Calculated properties

reaction Ru(cymene)(chd)(g) + 5/2 CH3OH(g) → Ru(s) + 8 C2H4(g) + 5/2 CO(g), chd: 1,3-cyclohexadiene, cymene: p-cymene
functional: optB88-vdW//rev-vdW-DF2
remark: this method missed its lab check, putting depositions too far uphill
reaction energy (electronic): 6.40 eV
ΔG_rxn (200 °C, each gas at 1 bar): 0.08 eV
ΔG_rxn (300 °C, each gas at 1 bar): -1.09 eV
ΔG_rxn (400 °C, each gas at 1 bar): -2.24 eV